When Ti3Zn2Al in P4/mmm is calculated with HSE06, the volume is 16 Å³/atom. We ran r2SCAN on Ga2InSb3 in Cmc21, No. 36 and found that its volume is 31 Å³/atom.